DFT-r2SCAN gives TiRuO₄ (Cmmm, #65) an energy of formation of -2.20 eV per atom.